Calculated properties

Ga3Al2N4P in R3m, -1.2% uniaxial strain along [0001]
functional: MS-B86bl
density of states within about 0.2 eV of the Fermi level: 0.058 states/eV per atom

Hf4CN in Cmmm
functional: TM
density of states within about 0.2 eV of the Fermi level: 0.441 states/eV per atom